Simulation summary

deposition of rhodium on Rh(111) by thermal ALD cycles of Rh(CF3COCHCOCF3)(CO)2/CH3CH2OH, doses: 10 Pa for 2 s then 100 Pa for 10 s, with 5 s purges, hfac: hexafluoroacetylacetonate by a mean-field microkinetic model on optB88-vdW//rev-vdW-DF2 (worse than guessing on published processes) (remark: this model missed its lab check; the model has no sink for the precursor's carbon, so any that stays limits growth; no growth of Rh, with solid C favoured; that may be false, as this functional puts deposition too far uphill) -> net Rh atom uptake per ALD cycle at 200 °C 0.00 atoms/nm², net Rh atom uptake per ALD cycle at 400 °C 0.00 atoms/nm²